Simulation summary

Calculations on the lithium tin bromide LiSn2Br6 (Pnnm) with r²SCAN+rVV10 yield a bare conduction-electron plasma energy Ep of 1.64 eV, a lowest bare plasma energy over all polarisations of 0.56 eV, a lowest bulk plasmon energy of 1.03 eV, an interband absorption edge of 0.38 eV, a photon-energy span of the clear window above the plasmon of 0.00 eV and a solar energy absorption of an opaque layer of 83 %.